{"formula": "Fe4/MoS2 monolayer, freestanding, with 1 in 16 top S atoms vacant", "case": "putative global minimum, unreacted with the surface", "xc": "PBEsol", "remark": "the same calculation in r2SCAN+rVV10 missed its lab check; rests on an intact structure that is metastable against reacting with the surface", "energy per atom relative to the bulk metal [eV]": 1.49, "cohesive energy per atom of the adsorbed cluster, including its bonding to the surface, vs. free atoms (positive = bound) [eV]": 4.16}
{"formula": "cluster of 2 Mg atoms on α-cristobalite SiO2(101) terminated by 2.4 OSi(CH3)3 and 2.4 OH groups per square nanometer", "case": "putative global minimum, unreacted with the surface", "xc": "PBEsol", "remark": "the same calculation in r2SCAN+rVV10 missed its lab check; an atom lies within the surface", "energy per atom relative to the bulk metal [eV]": 1.55, "cohesive energy per atom of the adsorbed cluster, including its bonding to the surface, vs. free atoms (positive = bound) [eV]": 0.17}
{"formula": "Al cluster of 6 atoms on β-Si3N4(10-10) carrying 4.5 NH2/nm² and 4.5 NH/nm²", "case": "putative global minimum, unreacted with the surface", "xc": "r2SCAN+rVV10", "remark": "this method missed its lab check", "energy per atom relative to the bulk metal [eV]": 1.19, "cohesive energy per atom of the adsorbed cluster, including its bonding to the surface, vs. free atoms (positive = bound) [eV]": 2.55, "energy required to break up into separate 4- and 2-atom clusters on the surface [eV]": 1.90, "energy required to break up into separate 3- and 3-atom clusters on the surface [eV]": 1.72}